Calculated properties

compound & symmetry & case & method & result \\
\hline
Ti5Al2C3 & R-3m & +2% uniaxial strain along [11-20] & OFR2 & density of states within about 0.2 eV of the Fermi energy 0.336 states/eV per atom \\
HfNbCoGe2 & C2/m & +1% biaxial strain in the (001) plane & r²SCAN & density of states within about 0.2 eV of the Fermi energy 0.494 states/eV per atom; energy relative to the unstrained structure 2.866 meV/atom; direction-averaged in-plane stress σ_ip (positive for tension) 2.977 GPa \\